Calculated properties

Within HISS, As on Ga's site near the interface of Al2O3 on As-terminated In0.5Ga0.5As(001) (2.2 Å into the In0.5Ga0.5As from interface 2, the lower As-terminated (001) face of In0.5Ga0.5As against Al2O3, at a site bonded to 4 As) (remark: one site in one model; includes a wider rearrangement of the stack; the same calculation in HSE06 missed its lab check) is found to have an effective correlation energy U (charge +1) of 0.13 eV. Within HSE06 (relaxed in HSE06), O at an interstitial site in a-Ga₂O₃ (at a site where it rests at charge 0 as a peroxide ion, with O bonded to Ga at 1.86 Å, Ga at 2.16 Å, and O bonded to Ga at 1.90 Å, Ga at 2.16 Å) (remark: a learned potential made the glass; not checked against measurements, and a related check on crystals missed; one site in one model) is found to have an effective correlation energy U of -1.34 eV. Within r2SCAN, the •Si≡C3 defect near the interface of SiO₂ on polar-face 4H-SiC in model 3 (0.7 Å into the 4H-SiC from interface 1, the Si face, (0001), of 4H-SiC against SiO2) (remark: one site in one model; the same calculation in HSE06 failed its lab check) is found to have an effective correlation energy U (charge 0) of 1.37 eV. an S vacancy near the interface of amorphous HfO2 on monolayer MoS2 (1.5 Å into the monolayer MoS2 from interface 2, at a site bonded to 3 Mo) was studied in HISS (remark: one site in one model; a broken-symmetry spin state; the same calculation in HSE06 missed its lab check), where its effective correlation energy U (charge 0) equals 1.01 eV and its effective correlation energy U (charge -1) equals 0.70 eV. Within HISS, H interstitial near the amorphous Al₂O₃/amorphous InGaZn₄O₇ interface (1.2 Å into the amorphous InGaZn4O7 from interface 1, bonded to 1 O at charge +1, bonded to 1 In at charge -1) (remark: one site in one model; its depth differs with its charge; the same calculation in HSE06 missed its lab check) is found to have an effective correlation energy U (charge 0) of -3.48 eV. Within HSE06, a-HfO₂/a-InGa₃Zn₂O₈ interface with a nearby oxygen vacancy (6.3 Å into the amorphous InGa3Zn2O8 from interface 2, at a site bonded to 3 Ga + 1 Zn) (remark: one site in one model; a nearby site is lower; a lower state of another sort isn't counted; a lower structure may be missing; this method missed its lab check) is found to have an effective correlation energy U (charge +1) of -1.17 eV. interstitial O in amorphous In-Ga-Zn oxide (In:Ga:Zn = 1:1:2) (at a site where it rests at charge 0 as a peroxide ion, with O bonded to Ga at 2.13 Å, Zn at 2.16 Å, In at 2.22 Å, and O bonded to Ga at 1.91 Å, Zn at 2.10 Å, Zn at 2.11 Å) was studied in HSE06 (remark: a learned potential made the glass; not checked against measurements, and a related check on crystals missed; a single hole may be bound too weakly; one site in one model; includes a lasting rearrangement of the glass), where its effective correlation energy U equals -0.58 eV. interstitial O₂ in an amorphous In–Ga–Zn oxide with atomic ratio In:Ga:Zn = 10:1:1 (at a site beside a void where it rests at charge 0 as a triplet O2 molecule, with O bonded to In at 2.64 Å, and O bonded to no metal) was studied in HSE06 (relaxed in HSE06) (remark: a learned potential made the glass; not checked against measurements, and a related check on crystals missed; one site in one model; includes a lasting rearrangement of the glass), where its effective correlation energy U equals -0.09 eV. Within DD-PBE0, interstitial O₂ in an amorphous In–Ga–Zn oxide with atomic ratio In:Ga:Zn = 2:1:3 (at a site beside a void where it rests at charge 0 as a triplet O2 molecule, with O bonded to no metal, and O bonded to Zn at 2.19 Å) (remark: a learned potential made the glass; not checked against measurements, and a related check on crystals missed; one site in one model) is found to have an effective correlation energy U of 0.45 eV. an interstitial O2 molecule in amorphous In-Zn oxide (In:Zn = 5:1) (at a site beside a void where it rests at charge 0 as a triplet O2 molecule, with O bonded to In at 2.37 Å, In at 2.44 Å, and O bonded to no metal) was studied in DD-PBE0 (remark: a learned potential made the glass; not checked against measurements, and a related check on crystals missed; one site in one model; includes a lasting rearrangement of the glass), where its effective correlation energy U equals 0.62 eV. V_O near the SiO₂/Si₃N₄ interface (4.1 Å into the amorphous SiO2 from interface 2, at a site bonded to 2 Si) was studied in HISS (remark: one site in one model; includes a wider rearrangement of the stack; not converged with the cell's size; the same calculation in HSE06 missed its lab check), where its effective correlation energy U (charge -1) equals 0.70 eV. a-Al₂O₃/a-SiO₂ interface with a nearby oxygen vacancy (0.5 Å into the amorphous Al2O3 from interface 2, at a site bonded to 3 Al) was studied in HSE06 (remark: one site in one model; includes a wider rearrangement of the stack; not converged with the cell's size; a lower structure may be missing; this method missed its lab check), where its effective correlation energy U (charge +1) equals -1.01 eV. an O vacancy near the interface of HfO2/SiO2 on Si(110) (4.8 Å into the amorphous HfO2 from interface 2, the first interface of SiO2 with HfO2, at a site bonded to 3 Hf) was studied in r2SCAN (remark: one site in one model; not converged with the cell's size; a lower structure may be missing; the same calculation in HSE06 missed its lab check), where its effective correlation energy U (charge +1) equals 0.18 eV. O at an interstitial site in a-In₂O₃ (at a site where it rests at charge 0 as a peroxide ion, with O bonded to In at 2.22 Å, In at 2.28 Å, In at 2.34 Å, and O bonded to In at 2.15 Å, In at 2.51 Å) was studied in HSE06 (remark: a learned potential made the glass; not checked against measurements, and a related check on crystals missed; a single hole may be bound too weakly; one site in one model), where its effective correlation energy U equals -0.49 eV. O at an interstitial site in a-InGaZnO₄ (at a site where it rests at charge 0 as a peroxide ion, with O bonded to Ga at 1.86 Å, Ga at 2.25 Å, and O bonded to Zn at 1.92 Å) was studied in HISS (remark: a learned potential made the glass; not checked against measurements, and a related check on crystals missed; a single hole may be bound too weakly; one site in one model; includes a lasting rearrangement of the glass), where its effective correlation energy U equals -0.20 eV. an O vacancy near the (0001)-oriented 4H-SiC/Al₂O₃ interface (2.9 Å into the amorphous Al2O3 from interface 1, the Si face, (0001), of 4H-SiC against Al2O3, at a site bonded to 3 Al) was studied in r2SCAN (remark: one site in one model; includes a wider rearrangement of the stack; not converged with the cell's size; a lower structure may be missing; the same calculation in HSE06 missed its lab check), where its effective correlation energy U (charge +1) equals -1.53 eV. interstitial O near the interface of amorphous SiO2 on amorphous InGaZnO4 (1.1 Å into the amorphous InGaZnO4 from interface 2, bonded to 3 In at charge +2, bonded to 1 Ga + 2 Zn at charge -2) was studied in HISS (remark: one site in one model; the defect moves or rebonds away from this site; the same calculation in HSE06 missed its lab check), where its effective correlation energy U (charge 0) equals 0.93 eV. Within r2SCAN, interstitial O in amorphous In-Ga oxide (In:Ga = 1:2) (at a site where it rests at charge 0 as a peroxide ion, with O bonded to Ga at 1.88 Å, Ga at 2.12 Å, and O bonded to Ga at 2.00 Å, Ga at 2.01 Å) (remark: a learned potential made the glass; not checked against measurements, and a related check on crystals missed; a single hole may be bound too weakly; one site in one model; includes a lasting rearrangement of the glass) is found to have an effective correlation energy U of 0.36 eV. self-trapped holes (a peroxide at charge +2) in amorphous In-Ga oxide (In:Ga = 3:1) (on atoms within a few Å of an O site at the top of the valence band, originally bonded to In at 2.05 Å, In at 2.14 Å, In at 2.19 Å) was studied in HSE06 (relaxed in HSE06) (remark: a learned potential made the glass; not checked against measurements, and a related check on crystals missed; one site in one model; a lower form of another sort isn't counted), where its effective correlation energy U equals -1.77 eV. Within HSE06, interstitial O in amorphous In-Ga-Zn oxide (In:Ga:Zn = 2:1:2) (at a site where it rests at charge 0 as a peroxide ion, with O bonded to Zn at 1.99 Å, Zn at 1.99 Å, and O bonded to Zn at 1.96 Å, In at 2.24 Å) (remark: a learned potential made the glass; not checked against measurements, and a related check on crystals missed; a single hole may be bound too weakly; one site in one model; a lower form of another sort isn't counted) is found to have an effective correlation energy U of -1.29 eV. interstitial O₂ in an amorphous In–Ga–Zn oxide with atomic ratio In:Ga:Zn = 1:3:6 (at a site beside a void where it rests at charge 0 as a triplet O2 molecule, with O bonded to no metal, and O bonded to no metal) was studied in HISS (remark: a learned potential made the glass; not checked against measurements, and a related check on crystals missed; one site in one model; includes a lasting rearrangement of the glass), where its effective correlation energy U equals -0.60 eV. Within r2SCAN, a Si dangling bond (backed by three Si, a centre of the Pb family) near the interface of (111) silicon with a SiO₂ overlayer (1.1 Å into the Si from interface 1) (remark: one site in one model; the same calculation in HSE06 failed its lab check) is found to have an effective correlation energy U (charge 0) of 0.91 eV. Within HSE06+D3(BJ), an O vacancy near the interface of amorphous HfO₂ on monolayer WS₂ (6.1 Å into the amorphous HfO2 from interface 1, at a site bonded to 3 Hf) (remark: one site in one model; includes a wider rearrangement of the stack; not converged with the cell's size; a lower structure may be missing; this method missed its lab check) is found to have an effective correlation energy U (charge +1) of -0.07 eV. an N vacancy near the SiO₂/polar-GaN interfaces (1.3 Å into the GaN from interface 1, the Ga face, (0001), of GaN against SiO2, at a site bonded to 4 Ga) was studied in HISS (remark: one site in one model; the defect moves or rebonds away from this site; includes a wider rearrangement of the stack; the same calculation in HSE06 missed its lab check), where its effective correlation energy U (charge 0) equals 0.33 eV, its effective correlation energy U (charge -1) equals 1.40 eV and its effective correlation energy U (charge -2) equals -0.34 eV.